First-principles data

Crystal & System & Functional & Remark & A$_{iso}$(177Hf) of the atom with the highest spin population, q = 0 [MHz] \\
\hline
Hf on Al's site near the interface of amorphous HfO2 on amorphous Al2O3 & 0.4 Å into the amorphous Al2O3 from interface 1, at a site bonded to 5 O & HSE06 & one site in one model; this method missed its lab check & 313.9 \\